r²SCAN run on monoclinic CuTl2AsO4 (space group P2_1) finished: second-order elastic constant C44 = 13.6 GPa, second-order elastic constant C55 = 9.4 GPa, second-order elastic constant C66 = 13.9 GPa, second-order elastic constant C15 = 5.7 GPa, second-order elastic constant C25 = -0.4 GPa, second-order elastic constant C35 = 4.8 GPa
r2SCAN+U and HSE06 run on monoclinic Al3FeSr2O8 (space group P2_1) finished: second-order elastic constant C46 = 1.0 GPa
r²SCAN run on monoclinic TiMgSiO5 (space group Cc) finished: second-order elastic constant C44 = 72.7 GPa, second-order elastic constant C55 = 89.8 GPa, second-order elastic constant C66 = 79.9 GPa, second-order elastic constant C15 = 41.1 GPa, second-order elastic constant C25 = -6.6 GPa, second-order elastic constant C35 = 17.6 GPa
r²SCAN run on orthorhombic lithium indium disulfide finished: second-order elastic constant C11 = 68.0 GPa, second-order elastic constant C12 = 31.1 GPa, second-order elastic constant C13 = 24.7 GPa, second-order elastic constant C22 = 58.4 GPa, second-order elastic constant C23 = 24.0 GPa, second-order elastic constant C33 = 73.2 GPa
r2SCAN+U and HSE06 run on CrTa2O5N (space group Pmn21) finished: second-order elastic constant C11 = 491 GPa, second-order elastic constant C12 = 165 GPa, second-order elastic constant C13 = 167 GPa, second-order elastic constant C22 = 303 GPa, second-order elastic constant C23 = 211 GPa, second-order elastic constant C33 = 303 GPa
r2SCAN+U and HSE06 run on rhombohedral In2MnZnO6 (space group R3) finished: second-order elastic constant C11 = 304 GPa, second-order elastic constant C12 = 153 GPa, second-order elastic constant C13 = 98.6 GPa, second-order elastic constant C33 = 209 GPa, second-order elastic constant C44 = 58.1 GPa, second-order elastic constant C14 = 18.4 GPa
r2SCAN+rVV10 and r2SCAN run on monoclinic KSbP2Se6 (space group P2_1) finished: second-order elastic constant C46 = 3.2 GPa
r2SCAN+U and HSE06 run on gaudefroyite (Ca4Mn3O15B3C) finished: second-order elastic constant C11 = 198 GPa, second-order elastic constant C12 = 78.4 GPa, second-order elastic constant C13 = 68.5 GPa, second-order elastic constant C33 = 197 GPa, second-order elastic constant C44 = 66.8 GPa
r²SCAN run on cubic aluminium nitride (space group F-43m) finished: second-order elastic constant C11 = 308 GPa, second-order elastic constant C12 = 162 GPa, second-order elastic constant C44 = 197 GPa
r²SCAN run on Cu2In2SiS6 (space group Cc) finished: second-order elastic constant C46 = -2.6 GPa
r2SCAN and HSE06 run on trigonal IrBaSbO6 (space group P312) finished: second-order elastic constant C11 = 202 GPa, second-order elastic constant C12 = 110 GPa, second-order elastic constant C13 = 53.9 GPa, second-order elastic constant C33 = 103 GPa, second-order elastic constant C44 = 32.7 GPa, second-order elastic constant C15 = 15.1 GPa
r²SCAN run on orthorhombic KVO6S (space group P2_12_12_1) finished: second-order elastic constant C11 = 53.9 GPa, second-order elastic constant C12 = 12.8 GPa, second-order elastic constant C13 = 27.5 GPa, second-order elastic constant C22 = 35.6 GPa, second-order elastic constant C23 = 25.8 GPa, second-order elastic constant C33 = 57.6 GPa
PBEsol+U run on tetragonal RuSnMnO6 (space group P4_2nm) finished: second-order elastic constant C11 = 265 GPa, second-order elastic constant C12 = 195 GPa, second-order elastic constant C13 = 151 GPa, second-order elastic constant C33 = 456 GPa, second-order elastic constant C44 = 108 GPa, second-order elastic constant C66 = 208 GPa
r²SCAN run on rhombohedral InScS2 (space group R3m) finished: second-order elastic constant C11 = 90.5 GPa, second-order elastic constant C12 = 26.3 GPa, second-order elastic constant C13 = 19.6 GPa, second-order elastic constant C33 = 94.8 GPa, second-order elastic constant C44 = 16.6 GPa, second-order elastic constant C14 = -1.5 GPa
r2SCAN+rVV10 and r2SCAN run on diindium pentatelluride(I) finished: second-order elastic constant C44 = 8.3 GPa, second-order elastic constant C55 = 8.7 GPa, second-order elastic constant C66 = 12.1 GPa, second-order elastic constant C15 = 2.9 GPa, second-order elastic constant C25 = 1.1 GPa, second-order elastic constant C35 = 1.1 GPa
r²SCAN run on LaMgON (space group Pca21) finished: second-order elastic constant C11 = 105 GPa, second-order elastic constant C12 = 86.2 GPa, second-order elastic constant C13 = 67.0 GPa, second-order elastic constant C22 = 160 GPa, second-order elastic constant C23 = 97.4 GPa, second-order elastic constant C33 = 174 GPa